Crystal & Space group & Case & Theory & Calculated minimum direct energy gap [eV] \\
\hline
lanthanum oxyselenide & #164 & - & HSE06@PBE & 3.971 \\
bismuth tungstate & #64 & +2% uniaxial strain along [001] & PBE & 0.870 \\
Al3B2N5 & #160 & - & r²SCAN+rVV10 & 4.487 \\
Sr3HfTi2O9 & P4/mmm & +1% biaxial strain in the (100) plane & HSE06 & 3.492 \\